Computed values

Calculations on rhombohedral Pd₃La₂Ca₂ [R3̄m, no. 166] with r2SCAN yield a resistivity times mean free path along worst axis of 20.3 ×10⁻¹⁶ Ω m².
With r2SCAN, we obtain for Hf2NbCo2 [Immm] a resistivity times mean free path along worst axis of 14.5 ×10⁻¹⁶ Ω m².
Calculations on tetragonal Zn₄NbZr₅ [P4/mmm, no. 123] with r2SCAN yield a resistivity times mean free path along worst axis of 36.2 ×10⁻¹⁶ Ω m².
With r2SCAN, we obtain for tetragonal ZnNi₂W [P4/mmm, no. 123] a resistivity times mean free path along worst axis of 11.6 ×10⁻¹⁶ Ω m².
With r2SCAN, we obtain for tetragonal MnNb₂Ta₂ [I4/mmm, no. 139] a resistivity times mean free path along worst axis of 12.9 ×10⁻¹⁶ Ω m².
Calculations on Sn3Sb4 [R-3m] with r²SCAN+rVV10 yield a resistivity times mean free path along worst axis of 25.1 ×10⁻¹⁶ Ω m².
With r2SCAN, we obtain for tetragonal Zn₅IrRh₄ [P4/mmm, no. 123] a resistivity times mean free path along worst axis of 10.1 ×10⁻¹⁶ Ω m².
With r²SCAN+rVV10, we obtain for monoclinic La₄BCl₄ [C2/m, no. 12] a resistivity times mean free path along worst axis of 80.5 ×10⁻¹⁶ Ω m².
With r2SCAN, we obtain for orthorhombic RuY₃Ba [Pmma, no. 51] a resistivity times mean free path along worst axis of 45.6 ×10⁻¹⁶ Ω m² and a spin polarisation of current of 4 %.
With r²SCAN+U, we obtain for tetragonal TaMnMgO₆ [P4₂nm, no. 102] a resistivity times mean free path along worst axis of 545 ×10⁻¹⁶ Ω m² and a spin polarisation of current of 100 %.
Calculations on hexagonal Zn₅Y [P6/mmm, no. 191] with r2SCAN yield a resistivity times mean free path along worst axis of 14.5 ×10⁻¹⁶ Ω m².
With r2SCAN, we obtain for monoclinic Ga₃Co₂Ca₃ [C2/m, no. 12] a resistivity times mean free path along worst axis of 58.7 ×10⁻¹⁶ Ω m².
Calculations on In15SnO24 [C2] with r2SCAN yield a resistivity times mean free path along worst axis of 83.0 ×10⁻¹⁶ Ω m².
With r2SCAN, we obtain for rhombohedral Ga₄PtNi₃ [R3, no. 146] a resistivity times mean free path along worst axis of 21.9 ×10⁻¹⁶ Ω m².
With r2SCAN, we obtain for tetragonal SnPd₂BaAs [I4/mmm, no. 139] a resistivity times mean free path along worst axis of 36.9 ×10⁻¹⁶ Ω m².
Calculations on monoclinic Pd₂Ni₂ZrHf₂As₄ [Pm, no. 6] with r2SCAN yield a resistivity times mean free path along worst axis of 259 ×10⁻¹⁶ Ω m².
Calculations on hexagonal Tb₅Si₃B [P6₃/mcm, no. 193] with r2SCAN yield a resistivity times mean free path along worst axis of 47.4 ×10⁻¹⁶ Ω m².
With r2SCAN, we obtain for MgPt2 [C2/m] a resistivity times mean free path along worst axis of 17.3 ×10⁻¹⁶ Ω m².
Calculations on monoclinic Au₂PdMn₂ [C2/m, no. 12] with r2SCAN yield a resistivity times mean free path along worst axis of 24.5 ×10⁻¹⁶ Ω m².
Calculations on orthorhombic AuY₄Ge₈ [Pmm2, no. 25] with r2SCAN yield a resistivity times mean free path along worst axis of 148 ×10⁻¹⁶ Ω m².
Calculations on orthorhombic Ga₄Mg₄Sr₃ [Immm, no. 71] with r2SCAN yield a resistivity times mean free path along worst axis of 23.5 ×10⁻¹⁶ Ω m².
Calculations on hcp scandium [P6₃/mmc, no. 194] with r2SCAN yield a resistivity times mean free path along worst axis of 21.9 ×10⁻¹⁶ Ω m² and a spin polarisation of current of 4 %.
With r2SCAN, we obtain for orthorhombic AlZn₆Mg₅ [Immm, no. 71] a resistivity times mean free path along worst axis of 9.74 ×10⁻¹⁶ Ω m².
With r2SCAN, we obtain for tetragonal NbTa₂Sb [P4₂/mmc, no. 131] a resistivity times mean free path along worst axis of 32.6 ×10⁻¹⁶ Ω m².
With r2SCAN, we obtain for NiAs-type PtBi [P63/mmc] a resistivity times mean free path along worst axis of 12.4 ×10⁻¹⁶ Ω m².
Calculations on Ca2Pt4Al3Ge [P-4m2] with r2SCAN yield a resistivity times mean free path along worst axis of 33.5 ×10⁻¹⁶ Ω m².
With r2SCAN, we obtain for FeRh6Zn [P4/mmm] a resistivity times mean free path along worst axis of 12.7 ×10⁻¹⁶ Ω m².
Calculations on tetragonal PdAg₂GeSe₄ [I4̄, no. 82] with r²SCAN+rVV10 yield a resistivity times mean free path along worst axis of 25.9 ×10⁻¹⁶ Ω m².
Calculations on TiVS3 [P21/m] with r2SCAN yield a resistivity times mean free path along worst axis of 263 ×10⁻¹⁶ Ω m².
With r2SCAN, we obtain for orthorhombic PdBaSi₂ [Cmcm, no. 63] a resistivity times mean free path along worst axis of 40.3 ×10⁻¹⁶ Ω m².
Calculations on orthorhombic Zn₅Cu₂Ba [Immm, no. 71] with r2SCAN yield a resistivity times mean free path along worst axis of 15.7 ×10⁻¹⁶ Ω m².
Calculations on trigonal Zr₆CN [P3̄1c, no. 163] with r2SCAN yield a resistivity times mean free path along worst axis of 21.7 ×10⁻¹⁶ Ω m².